{"compound": "AlSiCN", "space_group": "P3m1", "system": "(11-20) surface, 7.7 Å film", "method": "r²SCAN", "EA [eV]": 3.1}